First-principles data

the (010) HfPbO$_{3}$ surface [P2$_{1}$/m, monoclinic] (5.1 Å thick layer) was studied in LAK, where its ionisation energy equals 5.79 eV.